First-principles data

monoclinic Ca<sub>3</sub>Hf<sub>2</sub>ZrN<sub>6</sub> (space group C2/m) by WC (remark: doubtful: it includes the strain energy of another functional's geometry) -> energy of mixing from CaHfN2 and CaZrN2 in the R-3m structure 0.590 meV/atom